DFT results

| Crystal | Symmetry | Case | Theory | Remark | Result |
|---|---|---|---|---|---|
| AsIn5Sb4 (11-20) surface | R-3m | 8.4 Å film | HSE12s | doubtful: it includes the strain energy of another functional's geometry | surface formation energy 0.4 J/m² |
| Ag3BaSb2 (110) surface | C2/m | 8.8 Å film | hybrid DFT (HSE06) | - | N(E) within ~0.2 eV of E_F 0.151 states/eV per atom |
| AlCl3 | R-3 | sheet, 4 layers | HSE06+D3 | doubtful | hole conductivity effective mass (directional harmonic mean) 1.994 m_e |
| Ni3Sn-type InTi3 | - | lead-on-indium substitution, 1 in 6 | DFT (PBEsol) | - | ΔE_sub 0.2 eV |
| Al3Cu7Ru2 | P3m1 | neutral copper vacancy (next to 4 Al, 7 Cu and 3 Ru), 36-atom cell | optB88-vdW | - | N(E) within ~0.4 eV of E_F 0.491 states/eV per atom |
| CoFe7 (100) surface | I4/mmm | 4.0 Å film | hybrid DFT (HSE06) | doubtful: the run may have ended in a false, metastable or unconverged electronic or spin state | N(E) within ~0.2 eV of E_F 0.210 states/eV per atom; spin polarisation in the vicinity of the Fermi level -19.14 % |
| BaSb | P-1 | - | vdW-DF-cx | - | N(E) within ~0.4 eV of E_F 0.276 states/eV per atom |
| NbS8Ta2W | P3m1 | phosphorus-on-sulfur substitution (site 4 of 8), 1 in 32 | r2SCAN+rVV10 | - | ΔE_sub 2.2 eV |